Calculated properties

formula, symmetry, system, theory, elastic strain energy [meV/atom], average of the two in-plane principal stresses (tension taken as positive) [GPa]
Pb4SSeTe2, Pmm2, +1.6% biaxial strain in the (010) plane, GFN1-xTB (tight binding), 9.358, 3.156